First-principles data

Formula  Space group  Theory  Result
tetragonal Ir3RuLa2Ge4  P-4m2  r2SCAN meta-GGA  real relative permittivity (n² − k²) at 633 nm 1.5; dielectric loss factor ε″ at 633 nm wavelength 17
tetragonal CuCoSc2  P4/mmm  r2SCAN meta-GGA  d_NN(Sc–Co) 2.77 angstrom; d_NN(Sc–Cu) 2.77 angstrom
tetragonal AlMg3Ba4  P4/mmm  r2SCAN meta-GGA  Ba 5p electron count per atom (filled states) 6.0; occupied Ba 5p band center relative to the Fermi level -14.15 eV; Al 3p electron count per atom (filled states) 2.8; occupied Al 3p band center relative to the Fermi level -0.88 eV
monoclinic Pb3CsCl7  C2/m  r2SCAN+rVV10  electron density-of-states effective mass 1.3 m_e; N_C (300 K) 3.6e+19 cm⁻³; energy difference between the first and second conduction bands 0.57 eV; hole effective mass 1.8 m_e; density of states effective mass of holes 5.1 m_e; N_V (300 K) 2.9e+20 cm⁻³
VRuAs  P-62m  r2SCAN meta-GGA  V 3d electron count per atom (filled states) 3.9; occupied V 3d band center relative to the Fermi level -1.71 eV; Ru 4d electron count per atom (filled states) 7.3; occupied Ru 4d band center relative to the Fermi level -2.77 eV; As 4s electron count per atom (filled states) 1.5; occupied As 4s band center relative to the Fermi level -12.60 eV
monoclinic Nb6Ta2Ti  C2/m  r2SCAN meta-GGA  optical absorption per unit volume of a small spherical particle in water between 400 and 700 nm 15 μm²/μm³; optical absorption per unit volume of a small spherical particle in water between 700 and 1350 nm 3.7 μm²/μm³
Heusler InAu2Th  -  r2SCAN meta-GGA  Th 6d contribution to N(E_F) in states per eV per Th atom 0.50; Th 5f contribution to N(E_F) in states per eV per Th atom 0.40; Au 5d contribution to N(E_F) in states per eV per Au atom 0.065; In 5s contribution to N(E_F) in states per eV per In atom 0.080; In 5p contribution to N(E_F) in states per eV per In atom 0.49
tetragonal Fe2As  P4/nmm  r2SCAN meta-GGA  magnetic moment 0.00 μB per atom